DFT results

Crystal  Case  Method  Remark  Result
hydroxylated m-HfO2(-111) (2.3 terminal OH nm⁻², 2.3 bridging OH nm⁻²)  reaction O-H* + Hf(NEtMe)4 → O-Hf(NEtMe)3* + HNEtMe (first ligand exchange), periodic surface cell, 1.31 nm²  ωB97M-V//r2SCAN+rVV10  not checked against measurements; includes a rearrangement after desorption  desorption energy of the gaseous product 0.03 eV
amorphous InGaZnO_x (In/Ga/Zn molar ratio 3/1/1)  O atom (neighbours Zn at 1.99 Å (which has 4 O), In at 2.12 Å (6 O), In at 2.16 Å (5 O), In at 2.34 Å (5 O); 2.47 Å from the defect) at interstitial H (charge -1; as H on metal; nearest metals In at 1.9 Å, In at 2.1 Å, In at 2.9 Å, In at 3.2 Å and In at 3.7 Å)  r²SCAN  such values missed their lab check; a learned potential made the glass; usually not the lowest form at this charge; includes a lasting rearrangement of the glass  C_Q (e²qQ/h) of ¹⁷O 4.49 MHz; quadrupolar asymmetry parameter η_Q 0.06